{"formula": "thermal ALD of ZrSi2 on Si-terminated ZrSi2(021) (axes c < a < b) from ZrCpCl3, then SiH4, then H2", "case": "doses: 10 Pa for 2 s then 100 Pa for 10 s then 100 Pa for 10 s, with 5 s purges", "xc": "a mean-field microkinetic model on r²SCAN+rVV10//rev-vdW-DF2 (worse than guessing on published processes)", "remark": "this model missed its lab check; the model has no sink for the precursor's carbon, so any that stays limits growth; no growth of ZrSi2, with solid SiC favoured; that may be false, as this functional puts deposition too far uphill; not yet steady", "net Si GPC at 100 °C [atoms/nm²]": 0.00, "net Zr GPC at 100 °C [atoms/nm²]": 0.00}
{"formula": "thermal ALD of TiSi2 on Si/Ti-terminated C54-TiSi2(131) (axes a < b < c) from Ti(CH3)2Cp2, then Si2H6", "case": "doses: 10 Pa for 2 s then 100 Pa for 10 s, with 5 s purges", "xc": "a mean-field microkinetic model on r²SCAN+rVV10//rev-vdW-DF2 (worse than guessing on published processes)", "remark": "this model missed its lab check; the model has no sink for the precursor's carbon, so any that stays limits growth; saturation is unsure, as dense layers rebuild the surface; no growth of TiSi2, with solid C favoured; that may be false, as this functional puts deposition too far uphill; not yet steady", "net Si GPC at 300 °C [atoms/nm²]": 0.00, "net Ti GPC at 300 °C [atoms/nm²]": 0.00}